Calculated properties

the reaction Rh(CH2CHCHCH2)(Cp)* → Rh(CH2CHCHCH2)* + (Cp)* on Rh(100) was studied in r2SCAN+rVV10//rev-vdW-DF2 (remark: the same calculation in rev-vdW-DF2 missed its lab check; an adsorbate's ring lies on the surface, and has nearly left its metal; it probably has a faster way to split), where its reaction barrier measured from the adsorbed reactant equals 0.72 eV. OH* on hfac-precovered Ir(111) (1.9 hfac/nm²) (1.61 nm² cell, hfac: hexafluoroacetylacetonate) was studied in RPBE//rev-vdW-DF2 (remark: the same calculation in rev-vdW-DF2 missed its lab check on clean surfaces; the layer rearranges into a higher form than its reference, and a lower one may exist; the clean surface's cell may differ in width), where its shift in adsorption energy vs. the clean surface (positive if weaker) equals 0.25 eV. An O atom (bonded to 1 In, 1 Ga and 1 Zn; 3.38 Å from the defect) at interstitial H (charge -1; as a hydroxyl; nearest metals Ga at 2.4 Å, Ga at 2.6 Å, Ga at 2.6 Å, Zn at 2.7 Å and Zn at 2.8 Å) in amorphous In-Ga-Zn oxide (In:Ga:Zn = 1:1:4) was studied in LAK on r2SCAN geometries (remark: such values missed their lab check; a learned potential made the glass; it may ionize in a larger cell; metals trap two of the electrons, and in HSE06 such forms are almost never as stable as charge +1; includes a lasting rearrangement of the glass), where its ¹⁷O C_Q equals 4.93 MHz. The Ag_Al defect in indium aluminum arsenide In3AlAs4 (space group P-43m) (an ordered alloy) was studied in G0W0@r2SCAN + r2SCAN+rVV10 relaxation energies (remark: spin-orbit coupling matters here, and is left out; less sure for a partly filled d or f shell; not converged with the cell's size; not checked against measurements), where its (−1/−2) defect level above the top of the valence band equals 0.56 eV. AlH(CH3)I* → AlH(CH3)* + I* on θ-CuAl2(101) (Al/Cu-terminated) was studied in r2SCAN+rVV10//rev-vdW-DF2 (remark: this method puts whole depositions too far uphill), where its ΔE of reaction with adsorbates at infinite separation equals -0.08 eV. an O dangling bond (backed by one Si) with Cl in place of the O near the interface of SiO2 on Si(110) (5.8 Å into the amorphous SiO2 from interface 1) was studied in DFT (r2SCAN) (remark: one site in one model; shallow levels aren't counted), where its stable charge q for EV ≤ EF ≤ EC of Si equals 0.00 e. Within transition-state theory on PBEsol with r2SCAN+rVV10's prefactor, a S adatom on W(100) (remark: the same calculation in r2SCAN+rVV10 missed its lab check on barriers) is found to have a hopping rate per path in the easiest direction at 25 °C of 0.017 s⁻¹, a hopping rate per path in the easiest direction at 100 °C of 14 s⁻¹, a hopping rate per path in the easiest direction at 250 °C of 30000 s⁻¹ and a hopping rate per path in the easiest direction at 400 °C of 2e+06 s⁻¹. Within DD-PBE0 on HSE06 geometries, the Be_Al–Mg_Al center in wurtzite AlN (charge -1, spin 1/2, about Cs symmetry, nucleus: N with 4 Al at 1.88 to 1.90 Å, 2.92 Å from the atom with the most spin, mean of 2 alike) (remark: the sign means little, as η is near 1) is found to have a ¹⁴N quadrupole coupling constant e²qQ/h of 0.13 MHz. Within rev-vdW-DF2, Al(N(CH3)2)2(Cp)* → Al(N(CH3)2)2* + (Cp)* on the Al/Ru-terminated RuAl(110) surface (remark: this method puts whole depositions too far uphill; an adsorbate's ring lies on the surface, and has nearly left its metal) is found to have a ΔE of reaction with adsorbates at infinite separation of 0.17 eV. The Bi_Hf defect in baddeleyite-type HfO2 (charge 0, spin 1/2, about C1 symmetry, nucleus: O with 2 Hf at 2.06 to 2.07 Å and 1 Bi at 2.19 Å, 2.19 Å from the atom with the most spin) was studied in r2SCAN on HSE06 geometries (remark: this charge is never the stable one; the sign means little, as η is near 1), where its ¹⁷O quadrupole coupling constant equals -2.20 MHz. The Y_Hf–H_i center in hafnium zirconium oxide HfZrO4 (space group Pc) (polar orthorhombic phase, Hf and Zr in alternate (001) planes, charge -1, spin 1/2, about C1 symmetry, nucleus: Y with 7 O at 2.16 to 2.38 Å and 1 H at 2.41 Å, part of the defect, 3.39 Å from the atom with the most spin) was studied in hybrid DFT (HSE06) (remark: hardly checked against measurements for such a metal; this charge is never the stable one; the isotropic part lacks core polarization), where its isotropic part of the ⁸⁹Y hyperfine tensor equals 1.77 MHz and its Y-89 axial HFCC b (A∥ = a_iso + 2b) equals -0.57 MHz. One H2O molecule in non-crystalline MgSiO3 was studied in transition-state theory on PBE0-D3(BJ) on r2SCAN+rVV10 geometries (remark: not checked against measurements; a learned potential made the glass; may hold only below about 10^-10 Pa; for the intact gas, which may also react with the glass; uncertain by an order of magnitude or more; a real film may be far more permeable; in some cells a lower path may be missing, or one of the path's saddles is unconfirmed, so the barrier may be too low, or the gas reacts beyond the saddle, or the top is approximate, as no saddle converged), where its 5-cell median of log₁₀ permeability at 25 °C in the dilute limit, with permeability in mol·m/(m²·s·Pa) equals -38.8.